First-principles data

[DFT (r2SCAN)] Rb2Ba3Cu2Sb2S10 in P-1, triclinic, chlorine dopant on a sulfur site (next to 1 Sb), 1/20 substitution: substitution energy = -0.82 eV
[MACE-MPA-0 (machine-learned potential)] ZrSnS2Te2 in P3m1, trigonal, tungsten dopant on a tin site (next to 6 Te), 1/8 substitution (remark: doubtful: it includes the strain energy of another functional's geometry): substitution energy = 0.39 eV
[MACE-MPA-0+D3(BJ) (machine-learned potential)] stibioclaudetite (SbAsO3), lead dopant on an antimony site, 1/8 substitution: substitution energy = 0.63 eV
[r²SCAN+SOC] TiAl3-type Pd3In in I4/mmm, tetragonal, calcium dopant on a palladium site (site 2 of 2), 1/24 substitution: substitution energy = -0.24 eV
[DFT (r2SCAN)] ordered LaNiGe0.5Si0.5 in P4mm, tetragonal, gallium dopant on a silicon site, 1/4 substitution: substitution energy = 0.40 eV
[SOGGA] Sc4SeS3 in Cmmm, P substituting for S (site 1 of 2), 1 in 12 (remark: doubtful: it includes the strain energy of another functional's geometry): substitution energy = 0.57 eV
[DFT (PBEsol)] ScSi2 in C2/c, monoclinic, tungsten dopant on a scandium site, 1/16 substitution: substitution energy = 1.00 eV
[optB86b-vdW] 2H-TaS2 in P6_3/mmc, hexagonal, arsenic dopant on a tantalum site, 1/8 substitution (remark: doubtful: it includes the strain energy of another functional's geometry): substitution energy = 4.30 eV
[PET-OMat-S (machine-learned potential)] TaNb3As2P2 in P1, W substituting for Nb (next to 2 As and 4 P), 1 in 9: substitution energy = 1.38 eV
[DFT (r2SCAN)] Mg2AgInTe4 in I-42m, tetragonal, silicon dopant on an indium site, 1/4 substitution: substitution energy = 2.17 eV
[MACE-MPA-0 (machine-learned potential)] Ta4CuTe4Se4 in I-4m2, tetragonal, niobium dopant on a tantalum site, 1/8 substitution: substitution energy = -0.21 eV
[DFT (PBEsol)] TaTe4 in C2/c, Ga substituting for Ta, 1 in 6: substitution energy = 1.87 eV
[hybrid DFT (HSE06)] Hf5N4 in R-3m, rhombohedral, tantalum dopant on a hafnium site (site 1 of 3), 1/20 substitution: substitution energy = 1.69 eV
[hybrid DFT (HSE06)] TiMnCoSn in F-43m, cubic, molybdenum dopant on a manganese site, 1/8 substitution (remark: doubtful: it includes the strain energy of another functional's geometry): substitution energy = 0.09 eV
[SevenNet-l3i5 (machine-learned potential)] Mn7Fe9 in Pm-3m, Cu substituting for Fe (next to 8 Fe), 1 in 18: substitution energy = 0.80 eV
[PET-OMAD-S (machine-learned potential)] ZrAu2Al in Fm-3m, Ti substituting for Zr, 1 in 8: substitution energy = 0.40 eV
[rVV10] alpha-As2Te3 in C2/m, monoclinic, silver dopant on an arsenic site (6-fold site), 1/12 substitution (remark: doubtful: it relaxed to a cell whose proportions differ from the given one's by over 8%): substitution energy = 0.55 eV
[GAM] NbB2 in P-3m1, W substituting for Nb, 1 in 18: substitution energy = 1.54 eV
[DFT (PBEsol)] MnCo2CuN in P2/m, monoclinic, silver dopant on a copper site, 1/6 substitution: substitution energy = 0.21 eV
[r²SCAN+SOC] NbPt2 in Immm, orthorhombic, antimony dopant on a platinum site, 1/18 substitution (remark: doubtful: it includes the strain energy of another functional's geometry): substitution energy = 1.39 eV
[r²SCAN+D3(BJ)-ATM+SOC] Cd3Hg3S2Te4 in Pm, monoclinic, chlorine dopant on a tellurium site (site 2 of 4), 1/8 substitution: substitution energy = -0.33 eV
[DFT (r2SCAN)] YZrSb in I4/mmm, Pb substituting for Sb, 1 in 10: substitution energy = 1.29 eV
[r²SCAN+rVV10] CsNbCl6 in R-3m, rhombohedral, tantalum dopant on a niobium site, 1/4 substitution: substitution energy = -0.53 eV
[MACE-MPA-0 (machine-learned potential)] W2MoTe6 in P-6m2, hexagonal, bismuth dopant on a molybdenum site, 1/4 substitution (remark: doubtful: it includes the strain energy of another functional's geometry): substitution energy = 3.21 eV